We ran HSEsol on the Mg2Ru2P(100) surface in P4/mbm, tetragonal (12.0 Å film) (remark: doubtful: it includes the strain energy of another functional's geometry) and found that its surface energy γ is 2.08 J m-2. We ran PBEsol+D3(BJ) on a nanosheet of In2Si2TeS5 (remark: doubtful) and found that its electron affinity is 4.50 eV. When Cd substituting for Ti in Ti4O5 in I4/m (1 in 16) is calculated with HSE06 (remark: doubtful: the cell isn't fully relaxed), the DOS near EF (about ±0.4 eV) is 0.174 states/eV per atom. When Pd4Pt5 in I4/mmm, tetragonal is calculated with EAM (force field), the bulk modulus is 270 GPa. When the LaRhGa(100) surface in P4/nmm, tetragonal (4.3 Å film) is calculated with HSE06, the DOS near EF (about ±0.2 eV) is 0.837 states/eV per atom. We ran r2SCAN on Ta5Co in P2/m, monoclinic and found that its lattice parameter a is 4.516 Å, its unit-cell parameter b is 4.498 Å, its c lattice constant is 5.475 Å, its crystallographic density Dx is 15.79 g/cm^3, its mean nearest-neighbour distance is 2.757 Å and its average distance from Co to its 8 nearest neighbors is 2.761 Å. We ran HSEsol on the TiV3(001) surface in Cmcm, orthorhombic (8.4 Å film) and found that its calculated band gap is 0.00 eV. We ran r2SCAN on a Na substitutional on Sn (Na_Sn) in cubic Nb3Sn (25% Na) and found that its lattice parameter a is 5.312 Å, its doped-site bond distance d_avg, averaged over the 12 nearest neighbours is 3.022 Å and its ΔV/V (per-atom volumes) is 0.416 %. When the (010) surface of La3Ga3Ge in Imm2 (8.8 Å film) is calculated with PBEsol, the surface energy γ is 1.25 J m-2. When GeSSe in P21/c, monoclinic is calculated with PET-MAD-S 1.6+D3(BJ) (machine-learned potential), the mean atomic volume is 25.8 Å³/atom. We ran optB88-vdW on a Cu substitutional on Zn (Cu_Zn) (5-fold site) in Sr2ScPt4Zn3 in C222, orthorhombic (1 in 9) (remark: doubtful: it includes the strain energy of another functional's geometry) and found that its substitution energy E_sub is 0.64 eV. When a neutral As vacancy (V_As) in IrAsTe in Pmn21, orthorhombic (24-atom cell, from the pure elements) is calculated with r2SCAN, the formation energy is 3.55 eV. We ran PBEsol on the (001) surface of Ba2NbO4 in I4/mmm (6.6 Å film) and found that its calculated band gap is 0.00 eV. We ran r2SCAN on the YbCuBi(10-10) surface in P63mc, hexagonal (7.9 Å film) (remark: doubtful) and found that its DOS near EF (about ±0.2 eV) is 2.216 states/eV per atom. We ran HSE06 on CaCuIn in P-62m, hexagonal and found that its DOS near EF (about ±0.2 eV) is 0.427 states/eV per atom. When VRu2Zn in Immm, orthorhombic is calculated with PBEsol, the Debye temperature ΘD from the average sound velocity is 421.3 K.